SevenNet-l3i5+D3(BJ) (machine-learned potential) run on GeSi5C6 [P3m1] finished: formation energy = -0.2 eV/atom
MACE-MPA-0 (machine-learned potential) run on FeS [P4/nmm] (remark: doubtful: it includes the strain energy of another functional's geometry) finished: formation energy = -0.5 eV/atom [experiment: FeS (troilite, P-62c): formation enthalpy -101 kJ/mol (298.15 K)]
optB86b-vdW run on YMn2GeC [Cmcm], spins ferromagnetic (remark: doubtful: it includes the strain energy of another functional's geometry) finished: formation energy = -0.5 eV/atom
PBE run on HoFe8Pb3 [C2/c, monoclinic] finished: formation energy = 0.3 eV/atom